LAK on r2SCAN geometries gives an O atom (of a hydroxyl; neighbours Ga at 1.84 Å (which has 4 O), Zn at 2.05 Å (4 O); H at 0.981 Å; 0.98 Å from the defect) at interstitial H (charge +1; as a hydroxyl; nearest metals Ga at 2.4 Å, Zn at 2.5 Å, Ga at 3.1 Å, Ga at 3.2 Å and Ga at 3.3 Å) in amorphous In-Ga-Zn oxide (In:Ga:Zn = 1:4:1) (remark: such values missed their lab check; a learned potential made the glass; includes a lasting rearrangement of the glass) a ¹⁷O C_Q of 7.34 MHz and an EFG asymmetry parameter η of 0.74. LAK on r2SCAN geometries predicts that an O atom (bonded to 2 In and 1 Zn; to 3 In and 1 Zn without the defect; 3.88 Å from the defect) at interstitial H (charge +1; as a hydroxyl; nearest metals Zn at 2.4 Å, Ga at 2.4 Å, In at 2.4 Å, In at 2.5 Å and Zn at 2.6 Å) in a-In–Ga–Zn–O with cation ratio In:Ga:Zn = 5:1:3 (remark: such values missed their lab check; a learned potential made the glass) has a ¹⁷O C_Q of 3.55 MHz. LAK on r2SCAN geometries predicts that an O atom (bonded to 1 In, 2 Ga and 1 Zn; 2.51 Å from the defect) at interstitial H (charge -1; as H on metal; nearest metals Ga at 1.6 Å, In at 2.1 Å, Zn at 2.9 Å, Zn at 3.4 Å and Zn at 3.4 Å) in amorphous In-Ga-Zn oxide (In:Ga:Zn = 1:2:1) (remark: such values missed their lab check; a learned potential made the glass; usually not the lowest form at this charge; includes a lasting rearrangement of the glass) has a ¹⁷O C_Q of -1.37 MHz. r2SCAN meta-GGA predicts that an O atom (bonded to 2 In and 1 Ga; 3.13 Å from the defect) at an O vacancy (charge 0; the missing O was bonded to 2 In and 2 Ga; nearest metals Ga at 1.7 Å, Ga at 1.8 Å, In at 2.0 Å, In at 2.4 Å and In at 3.5 Å) in a-In–Ga–Zn–O with cation ratio In:Ga:Zn = 3:2:1 (remark: such values missed their lab check; a learned potential made the glass; includes a lasting rearrangement of the glass) has a ¹⁷O C_Q of 5.75 MHz and an EFG asymmetry parameter η of 0.32. r2SCAN meta-GGA gives an O atom (bonded to 3 In and 1 Ga; 2.60 Å from the defect) at an O vacancy holding one H (charge -1; as H on metal; the missing O was bonded to 4 In; nearest metals In at 2.0 Å, In at 2.3 Å, In at 2.3 Å, In at 2.3 Å and In at 3.6 Å) in amorphous InGaO_x (In/Ga = 3/1) (remark: such values missed their lab check; a learned potential made the glass; it may ionize in a larger cell; metals trap two of the electrons, and in HSE06 such forms are almost never as stable as charge +1) a ¹⁷O C_Q of 2.03 MHz and an EFG asymmetry parameter η of 0.88. r2SCAN with semicore states gives an O atom (bonded to 1 In and 2 Ga at 1.83 to 2.18 Å) (the lower in coupling of 2 such) in a-In–Ga–Zn–O with cation ratio In:Ga:Zn = 2:3:1 (non-defective cell, melt-quench realization 7) (remark: such values missed their lab check; a learned potential made the glass) a ¹⁷O C_Q of 3.05 MHz. HSE06 on r2SCAN geometries gives an O atom (bonded to 2 In and 1 Ga; 2.42 Å from the defect) at an O vacancy with two H 3.6 and 3.9 Å away (charge +2; as one H on metal and a hydroxyl; the missing O was bonded to 1 In and 3 Zn; the metals nearest to the vacant site are Zn at 1.7 Å, Zn at 2.2 Å, Zn at 2.2 Å, In at 2.5 Å and Zn at 3.0 Å) in a-In–Ga–Zn–O with cation ratio In:Ga:Zn = 2:1:3 (remark: such values missed their lab check; a learned potential made the glass) a ¹⁷O C_Q of 5.14 MHz. HSE06 on r2SCAN geometries gives an O atom (bonded to 4 In; 3.37 Å from the defect) at an O vacancy with one H 3.2 Å away (charge -1; as H on metal; the missing O was bonded to 1 In, 1 Ga and 1 Zn; the metals nearest to the vacant site are In at 1.7 Å, In at 2.0 Å, In at 2.3 Å, Zn at 2.3 Å and Zn at 3.7 Å) in amorphous In-Ga-Zn oxide (In:Ga:Zn = 5:1:6) (remark: such values missed their lab check; a learned potential made the glass; the structure isn't a minimum in HSE06; metals trap two of the electrons, and in HSE06 such forms are almost never as stable as charge +1) a ¹⁷O C_Q of 2.21 MHz. LAK on r2SCAN geometries predicts that an O atom (bonded to 4 Zn; 3.76 Å from the defect) at an O vacancy holding two H (charge +2; as one H on metal and a hydroxyl; the missing O was bonded to 4 Zn; nearest metals Zn at 1.9 Å, Zn at 2.0 Å, Zn at 2.2 Å, Zn at 2.4 Å and Zn at 2.7 Å) in amorphous In-Zn oxide (In:Zn = 1:5) (remark: such values missed their lab check; a learned potential made the glass) has a ¹⁷O C_Q of -2.32 MHz. LAK on r2SCAN geometries gives an O atom (bonded to 2 In and 1 Ga at 1.81 to 2.17 Å) in amorphous InGaO_x (In/Ga = 1/1) (non-defective cell, melt-quench realization 6) (remark: such values missed their lab check; a learned potential made the glass) a ¹⁷O C_Q of 4.32 MHz. HSE06 on r2SCAN geometries gives an O atom (bonded to 3 Ga; to 3 Ga and 1 Zn without the defect; 2.28 Å from the defect) at an O vacancy (charge 0; the missing O was bonded to 1 In, 2 Ga and 1 Zn; nearest metals In at 1.6 Å, Ga at 2.0 Å, Zn at 2.1 Å, Ga at 2.2 Å and Zn at 3.6 Å) in a-In–Ga–Zn–O with cation ratio In:Ga:Zn = 1:3:2 (remark: such values missed their lab check; a learned potential made the glass) a ¹⁷O C_Q of 3.93 MHz. HSE06 on r2SCAN geometries gives an O atom (neighbours Ga at 1.87 Å (which has 4 O), Ga at 1.91 Å (3 O), In at 2.20 Å (6 O); 1.95 Å from the defect) at an O vacancy holding one H (charge -1; as H on metal; the missing O was bonded to 3 Ga; nearest metals Ga at 1.6 Å, Ga at 1.8 Å, Ga at 2.5 Å, Ga at 3.4 Å and Ga at 3.6 Å) in amorphous InGaO_x (In/Ga = 1/5) (remark: such values missed their lab check; a learned potential made the glass; metals trap two of the electrons, and in HSE06 such forms are almost never as stable as charge +1) a ¹⁷O C_Q of 5.20 MHz and an EFG asymmetry parameter η of 0.33.